Compound & Case & Functional & Remark & Result \\
\hline
ZnS$_{1-x}$Te$_x$ (x = 0.8125)/ZnSe$_{1-x}$Te$_x$ (x = 0.6875) heterojunction, strained to ZnS$_{0.1875}$Te$_{0.8125}$ (001) & - & HSE06 + SOC & - & conduction-band edge of ZnSe$_{0.3125}$Te$_{0.6875}$ above that of ZnS$_{0.1875}$Te$_{0.8125}$ -0.039 eV; valence-band edge of ZnS$_{0.1875}$Te$_{0.8125}$ above that of ZnSe$_{0.3125}$Te$_{0.6875}$ 0.023 eV; theoretical band gap E$_g$ of ZnS$_{0.1875}$Te$_{0.8125}$ 1.882 eV; theoretical band gap E$_g$ of ZnSe$_{0.3125}$Te$_{0.6875}$ 1.866 eV \\
YS on GaN(000-1) & - & r2SCAN with HSE06 band edges & this method failed its lab check & Schottky barrier height for electrons 0.52 eV; Schottky barrier height for holes 2.64 eV \\
In2Se3-down on In2Se3-up & - & r2SCAN+rVV10 & unreliable, as it has next to no gap & interface binding energy 12.09 meV/Å²; interlayer spacing 3.475 Å; interface dipole potential step -0.197 eV \\
Pm-3m ScRh3(111) on P42/m La2Pd2O5(110) & - & r2SCAN+rVV10 & - & minimum distance across the interface d$_{min}$ 2.14 Å; interfacial dipole energy 3.55 eV \\
amorphous Ti0.7Hf0.3O2 on GaN & - & dielectric-dependent PBE0 & a learned potential made the glass & theoretical band-gap energy of the gate insulator 4.916 eV \\
Pm-3m SrTl(110) on I41/amd YPO4(110) & - & r2SCAN+rVV10 & this method failed a lab check: work of separation & ideal work of separation 0.75 J/m² \\
cubic GaSb(100) on top of cubic LaP(100) & - & r2SCAN+rVV10 & - & ideal work of separation 1.00 J/m²; minimum distance across the interface d$_{min}$ 2.38 Å; interfacial dipole energy 0.89 eV \\
tetragonal Hf$_3$Te$_2$(001) on top of zinc-blende ZnTe(110) & - & r2SCAN+rVV10 & this method failed a lab check: work of separation & ideal work of separation 0.24 J/m² \\
monoclinic HfZrO$_4$(001) [ferroelectric hafnia (100)]/ferroelectric orthorhombic HfO$_2$(100) & - & r2SCAN+rVV10 with HSE06 band edges & - & valence-band edge of HfZrO$_4$ above that of HfO$_2$ 0.08 eV; conduction-band edge of HfZrO$_4$ above that of HfO$_2$ -0.24 eV \\
rhombohedral BaTiO$_3$(11$\bar{2}$0) on top of pyrochlore La$_2$Zr$_2$O$_7$(110) & - & r2SCAN+rVV10 & - & ideal work of separation 1.15 J/m²; minimum distance across the interface d$_{min}$ 1.88 Å; interfacial dipole energy 0.54 eV \\
In$_x$Al$_{1-x}$As (x = 0.75)/In$_{0.875}$Al$_{0.125}$As$_{0.9375}$P$_{0.0625}$ heterojunction, strained to InP (001) & - & HSE06 + SOC & - & conduction-band edge of In$_{0.875}$Al$_{0.125}$As$_{0.9375}$P$_{0.0625}$ above that of In$_{0.75}$Al$_{0.25}$As -0.147 eV; valence-band edge of In$_{0.75}$Al$_{0.25}$As above that of In$_{0.875}$Al$_{0.125}$As$_{0.9375}$P$_{0.0625}$ -0.075 eV; theoretical band gap E$_g$ of In$_{0.75}$Al$_{0.25}$As 0.878 eV; theoretical band gap E$_g$ of In$_{0.875}$Al$_{0.125}$As$_{0.9375}$P$_{0.0625}$ 0.657 eV \\
β-Mn-type Mo$_3$Al$_2$C(110) on top of cubic LaCd(110) & - & r2SCAN+rVV10 & - & ideal work of separation 2.74 J/m²; minimum distance across the interface d$_{min}$ 2.77 Å; contact potential difference Φ(Mo$_3$Al$_2$C) − Φ(LaCd) 1.17 eV \\
N in place of Si at the interface of NiSi2(001) on Si(001) & 1.69×10¹⁴ per cm² & r2SCAN & another sort of site lies lower; a nearly equal site gives another shift; an idealized interface; this method failed its lab check & relative energy E$_{rel}$ on a lattice site in the 1st atomic plane of Si (main interface site taken as zero) 0.03 eV; energy change on moving the impurity from the main interface site to the Ni site in the first atomic layer of NiSi$_2$ -0.32 eV; energy difference, bulk interstitial in NiSi$_2$ minus principal interface site 0.38 eV; energy change on moving the impurity from the main interface site to the Si site in the bulk of NiSi$_2$ 1.13 eV \\
GaN covered by a-Ga$_{0.6}$In$_{0.4}$O$_{1.5}$ & - & r2SCAN & a learned potential made the glass & gate dielectric density 5.749 g/cc; high-frequency dielectric constant of the insulator 3.859 \\
orthorhombic KCuO$_2$(110)/orthorhombic BaPdS$_2$(110) & - & r2SCAN+rVV10 with HSE06 band edges & - & valence-band edge of KCuO$_2$ above that of BaPdS$_2$ -1.54 eV; conduction-band edge of KCuO$_2$ above that of BaPdS$_2$ 0.21 eV \\
Ni2Ga3 on AlP(001) & - & r2SCAN with HSE06 band edges & this method failed its lab check & Schottky barrier height for electrons 0.85 eV; Schottky barrier height for holes 1.40 eV \\
L21 Co$_2$FeAl(111) on top of rhombohedral RbDyO$_2$(0001) & - & r2SCAN+rVV10 & this method failed a lab check: work of separation & ideal work of separation 0.38 J/m² \\
Ni_i at the SiO$_2$/Si(001) interface (graded interface model) & areal density 1.69 × 10¹⁴ cm⁻² & HSE06 & energies inside the insulator are largely the cost of charging the slab; an idealized interface; this method failed its lab check & ΔE (main interface site → interstitial site in Si interior) 0.18 eV; energy change on moving from the main interface site to an interstitial site in the interface 0.00 eV \\
cubic SrMg(111)/orthorhombic AgCu$_2$PS$_4$(110) interface & - & r2SCAN+rVV10 with HSE06 band edges & this method failed a lab check: a barrier's change between two metals on one substrate & Schottky barrier height for electrons 1.24 eV; Schottky barrier height for holes 1.25 eV \\
α-Pt$_2$Si(112)/tetragonal SrHCl(001) interface & - & r2SCAN+rVV10 with HSE06 band edges & this method failed a lab check: a barrier's change between two metals on one substrate & Schottky barrier height for electrons 3.10 eV; Schottky barrier height for holes 1.95 eV \\
cubic MgTe$_2$(110) on top of tetragonal AlInAs$_2$(100) [zincblende (110)] & - & r2SCAN+rVV10 & - & ideal work of separation 0.80 J/m²; minimum distance across the interface d$_{min}$ 2.59 Å; interfacial dipole energy -0.26 eV \\
Tm/ZnSe(110) & - & r2SCAN & - & interface energy -3.63 J/m² \\
LaGe/InP(110) & - & r2SCAN with HSE06 band edges & this method failed its lab check & Schottky barrier height for electrons 0.19 eV; Schottky barrier height for holes 1.15 eV \\
Zn(0001) deposited on spinel-structured MgGa$_2$O$_4$(001) & - & r2SCAN+rVV10 with HSE06 band edges & - & Schottky barrier height for electrons 1.37 eV \\